Simulation summary

PET-OMat-S+D3(BJ) (machine-learned potential) predicts that Ti substituting for Al in chalcopyrite AgAlSe2 (I-42d) (1 in 10) has a ΔE_sub of 0.30 eV.
r2SCAN+SOC gives Li substituting for Mg in Mg2Hf2Ti (I4/mmm) (1 in 10) (remark: doubtful: it includes the strain energy of another functional's geometry) a ΔE_sub of 0.27 eV.
DFT (r2SCAN) predicts that the point defect Sr_{Lu} in LuCuO2 (P63/mmc) (site fraction 1/8) has a ΔE_sub of 3.48 eV.
DFT (LDA) predicts that the point defect N_{P} (site 3 of 4) in InGa7P8 (Amm2) (site fraction 1/16) (remark: doubtful: it includes the strain energy of another functional's geometry) has a ΔE_sub of 0.68 eV.
hybrid DFT (HSE06) predicts that the point defect Se_{P} (site 5 of 5) in InGa5P5As (Cm) (site fraction 1/15) (remark: doubtful: it includes the strain energy of another functional's geometry) has a ΔE_sub of 0.75 eV.
MACE-MPA-0 (machine-learned potential) gives the point defect Fe_{Mo} in NbMoCo6 (Pmm2) (site fraction 1/4) a ΔE_sub of 0.61 eV.
DFT (PBEsol) predicts that the point defect Pt_{Ge} in cristobalite-type GeO2 (P41212) (site fraction 1/8) has a ΔE_sub of 5.99 eV.
DFT (r2SCAN) gives the point defect S_{O} (site 2 of 3) in Sr2Cu3O5 (Cmmm) (site fraction 1/20) a ΔE_sub of 2.33 eV.
r2SCAN+rVV10 gives the point defect Sn_{Ga} in Ag2Ga2S3Te (C2) (site fraction 1/8) (remark: doubtful: it includes the strain energy of another functional's geometry) a ΔE_sub of 1.71 eV.
DFT (r2SCAN) predicts that the point defect Cr_{Al} in Ta2AlC MAX phase (site fraction 1/8) (remark: doubtful) has a ΔE_sub of 1.47 eV.
PBEsol+D3(BJ) predicts that the point defect Ga_{Cd} (site 4 of 4) in Cd4HgSeTe4 (P1) (site fraction 1/12) (remark: doubtful: it includes the strain energy of another functional's geometry) has a ΔE_sub of 0.72 eV.
optB86b-vdW predicts that the point defect In_{Ir} (13-fold site) in Ir3Si (I4/mcm) (site fraction 1/24) (remark: doubtful: it includes the strain energy of another functional's geometry) has a ΔE_sub of 1.25 eV.